Simulation summary

We ran r²SCAN+rVV10 on Cs$_{2}$AuBr$_{4}$ [No. 123] and found that its electron DOS effective mass is 11 mₑ, its conduction-band effective DOS at 300 K is 9.3e+20 cm^-3, its energy difference from the first conduction band to the next with the same spin is 1.61 eV, its hole eff. mass is 3.7 mₑ, its hole DOS mass m$_{dh}$ is 8.3 mₑ and its N$_{V}$ (300 K) is 6e+20 cm^-3.